First-principles data

With DFT (r2SCAN), we obtain for a PbZn/a-Al2O3 gate stack (remark: a learned potential made the glass; this method failed a lab check: effective work function on HfO₂) a Φ_m,eff of 4.030 eV.